Computed values

| Formula | Symmetry | System | Method | Frequency below which heat is carried (50%) [cm-1] | Frequency below which heat is carried (90%) [cm-1] |
|---|---|---|---|---|---|
| alpha-MoO$_3$ | - | for T = 300 K | r2SCAN+rVV10 | 89 | 398 |
| Ga$_4$TiO$_8$ | C2/m | for T = 300 K | DFT (r2SCAN) | 92 | 225 |